r²SCAN predicts that Y4Al2P (space group C2/m) has a ΔE_f of -0.76 eV/atom. r²SCAN gives Rb2ReO4 (space group C2/m) a magnetic moment of 0.00 Bohr magnetons per atom. r²SCAN+U gives Sr2LaFe2O7 (space group I4/mmm) an average Bader charge of Sr of 1.60 e, an average Bader charge of La of 2.18 e, an average Bader charge of Fe of 1.93 e and an average Bader charge of O of -1.32 e. r²SCAN predicts that KCuHfSeS2 (space group Cmcm) has a ΔE(VB1–VB2) of 0.31 eV.